Simulation summary

Crystal & Space group & Case & experiment & Functional & Remark & Result \\
\hline
TiAl5 & P-3m1 & - & - & EAM (force field) & - & shear modulus (Hill average) 22.46 GPa; Young's modulus (Hill average) 61.34 GPa; elastic constant C11 118.7 GPa; elastic constant C12 65.68 GPa; elastic constant C13 47.13 GPa; elastic constant C33 128.0 GPa \\
AgSbSe$_2$ & P3m1 & pressure: 2 GPa & AgSbSe2 (halite, Fm-3m) at ambient pressure: density 6.6 g/cm³ & GGA-PBEsol & - & lattice constant a 4.628 Å; lattice constant c 5.945 Å; density 5.837 g/cm³; mean distance to the nearest neighbour 2.585 Å; shortest distance from Ag to its first shell of neighbours 2.624 Å; longest distance from Ag to its first shell of neighbours 2.699 Å \\
Re$_3$S$_5$Se & - & nanosheet & - & GGA-PBEsol & - & formation energy -0.38 eV per atom \\
CaZnO2 & P3m1 & -2% biaxial strain in the (0001) plane & - & PET-OMat-S (machine-learned potential) & - & energy relative to the unstrained cell 7.973 meV/atom; mean in-plane stress, positive in tension -5.518 GPa \\
Li$_2$NbO$_6$Ta & P4/mmm & - & - & LDA & - & electron effective mass 0.38 electron masses \\
GeSe$_2$Zn & - & nanosheet & - & PET-OMat-S (machine-learned potential) & - & formation energy -0.34 eV per atom \\
CdMg$_5$O$_6$ & P2/m & - & - & RPBE & doubtful: it includes the strain energy of another functional's geometry & formation energy -2.29 eV per atom \\
Hg$_2$SSe & Amm2 & constrained to the Pb$_2$SSe lattice & - & rev-vdW-DF2 & - & theoretical band gap 0.00 eV \\